* Cu2O5V in Pnnm: r²SCAN ΔE_f -1.44 eV atom⁻¹
* GaO in Imm2: r²SCAN energy above the convex hull 37 meV atom⁻¹, atomization energy per atom 4.57 eV atom⁻¹, crystal density 4.65 g/cm³
* Ga2O8Si2Sr in C2/c: r²SCAN vibrational contribution to the free energy at 50 K 83 meV atom⁻¹, vibrational contribution to the free energy at 100 K 81 meV atom⁻¹, vibrational contribution to the free energy at 200 K 71 meV atom⁻¹, vibrational contribution to the free energy at 298 K 55 meV atom⁻¹, vibrational contribution to the free energy at 600 K -28 meV atom⁻¹, vibrational contribution to the free energy at 1000 K -190 meV atom⁻¹
* CoNiSi4 in P4/mmm: r²SCAN (s11 + s12) at T = 0 K 4.33 1/TPa, s13(0 K) -2.50 1/TPa, s33(0 K) 6.80 1/TPa